First-principles data

Q: What does hybrid DFT (HSE06) give for a defect pair of Ga at the Al position and the N vacancy in AlN (charge -2, spin 1/2, about Cs symmetry, nucleus: Al with 3 N at 1.94 to 1.96 Å, 2.71 Å from the atom with the most spin, mean of 2 alike) (remark: the isotropic part lacks core polarization)?
A: The principal ²⁷Al hyperfine coupling of smallest magnitude is 311 MHz, the aluminum-27 A-tensor principal value ranked second by magnitude is 325 MHz and the largest-magnitude principal value of the ²⁷Al hyperfine tensor is 377 MHz.